With r2SCAN on HSE06 geometries, we obtain for interstitial fluorine next to a substitutional gold dopant (F_i–Au_Si) in Si-I (charge 0, spin 1, about Cs symmetry, nucleus: Si with 4 Si at 2.36 Å, 3.72 Å from the atom with the most spin, mean of 2 alike) (remark: the ground state is unsure; the isotropic part lacks core polarization) a Fermi-contact hyperfine coupling a for silicon-29 of -8.95 MHz and a ²⁹Si dipolar hyperfine coupling T (A∥ = a_iso + 2T) of -1.35 MHz.

Calculations on the oxygen vacancy next to a carbon-for-silicon substitution (V_O–C_Si) in α-quartz SiO2 in #154 (charge +1, spin 1/2, about C1 symmetry, nucleus: Si with 3 O at 1.62 Å, with the most spin) with PBEsol on HSE06 geometries (remark: this charge is never the stable one; the isotropic part lacks core polarization) yield a Fermi-contact hyperfine coupling a for silicon-29 of -1060 MHz and a ²⁹Si dipolar hyperfine coupling T (A∥ = a_iso + 2T) of -52.4 MHz.

With r2SCAN on HSE06 geometries, we obtain for Mg on Si's site next to a vacancy of C in 4H-SiC in P63mc (4H polytype, charge -1, spin 1/2, on the hexagonal site of C and the quasi-cubic site of Si, about Cs symmetry, nucleus: Si with 3 C at 1.88 Å, with the most spin) (remark: the isotropic part lacks core polarization) a Fermi-contact hyperfine coupling a for silicon-29 of -383 MHz and a ²⁹Si dipolar hyperfine coupling T (A∥ = a_iso + 2T) of -50.3 MHz.

Calculations on interstitial Si in beta-Si3N4 in P63/m (charge +3, spin 1/2, about Cs symmetry, nucleus: Si with 4 N at 1.64 to 1.81 Å and 2 Si at 2.44 to 2.46 Å, part of the defect, 2.46 Å from the atom with the most spin) with r2SCAN on HSE06 geometries (remark: the isotropic part lacks core polarization) yield a Fermi-contact hyperfine coupling a for silicon-29 of -4.66 MHz and a ²⁹Si dipolar hyperfine coupling T (A∥ = a_iso + 2T) of 0.21 MHz.